DFT results

| Crystal | Space group | Functional | Result |
|---|---|---|---|
| GaAuNi | C2/m, monoclinic | r²SCAN | imaginary part of the interband dielectric function at 3 eV 15; imaginary part of the interband dielectric function at 5 eV 6.5 |
| Zn2IrNi | P4/mmm, tetragonal | r²SCAN | imaginary part of the interband dielectric function at 3 eV 9.2; imaginary part of the interband dielectric function at 5 eV 7.2 |
| Al3IrTi2 | P6_3/mmc, hexagonal | r²SCAN | imaginary part of the interband dielectric function at 3 eV 12; imaginary part of the interband dielectric function at 5 eV 9.9 |
| Ta6NbMo5 | Cmmm | r²SCAN | imaginary part of the interband dielectric function at 0.5 eV 69; imaginary part of the interband dielectric function at 0.75 eV 34; imaginary part of the interband dielectric function at 1 eV 25; imaginary part of the interband dielectric function at 1.25 eV 24; imaginary part of the interband dielectric function at 1.5 eV 22; imaginary part of the interband dielectric function at 2 eV 16 |
| Al4IrRh3 | Pmmm, orthorhombic | r²SCAN | imaginary part of the interband dielectric function at 3 eV 12; imaginary part of the interband dielectric function at 5 eV 5.6 |
| Au2Li | Cmcm, orthorhombic | r²SCAN | imaginary part of the interband dielectric function at 0.5 eV 53; imaginary part of the interband dielectric function at 0.75 eV 39; imaginary part of the interband dielectric function at 1 eV 32; imaginary part of the interband dielectric function at 1.25 eV 33; imaginary part of the interband dielectric function at 1.5 eV 19; imaginary part of the interband dielectric function at 2 eV 13 |
| Ir3Mg2Si | R-3m, rhombohedral | r²SCAN | imaginary part of the interband dielectric function at 0.5 eV 83; imaginary part of the interband dielectric function at 0.75 eV 51; imaginary part of the interband dielectric function at 1 eV 37; imaginary part of the interband dielectric function at 1.25 eV 31; imaginary part of the interband dielectric function at 1.5 eV 27; imaginary part of the interband dielectric function at 2 eV 23 |
| In3IrLa3Ge2 | P-62m, hexagonal | r²SCAN | imaginary part of the interband dielectric function at 0.5 eV 11; imaginary part of the interband dielectric function at 0.75 eV 7.5; imaginary part of the interband dielectric function at 1 eV 16; imaginary part of the interband dielectric function at 1.25 eV 22; imaginary part of the interband dielectric function at 1.5 eV 32; imaginary part of the interband dielectric function at 2 eV 22 |
| Pt4Pd2Y2P | I4/mmm, tetragonal | r²SCAN | imaginary part of the interband dielectric function at 3 eV 11; imaginary part of the interband dielectric function at 5 eV 8.2 |
| Ir5TaTi6 | Cmmm, orthorhombic | r²SCAN | imaginary part of the interband dielectric function at 3 eV 17; imaginary part of the interband dielectric function at 5 eV 14 |
| InPd2Si | Pmmn, orthorhombic | r²SCAN | imaginary part of the interband dielectric function at 0.5 eV 36; imaginary part of the interband dielectric function at 0.75 eV 32; imaginary part of the interband dielectric function at 1 eV 31; imaginary part of the interband dielectric function at 1.25 eV 28; imaginary part of the interband dielectric function at 1.5 eV 20; imaginary part of the interband dielectric function at 2 eV 16 |
| In2Zn9Sr3 | Immm, orthorhombic | r²SCAN | imaginary part of the interband dielectric function at 0.5 eV 88; imaginary part of the interband dielectric function at 0.75 eV 59; imaginary part of the interband dielectric function at 1 eV 47; imaginary part of the interband dielectric function at 1.25 eV 37; imaginary part of the interband dielectric function at 1.5 eV 30; imaginary part of the interband dielectric function at 2 eV 21 |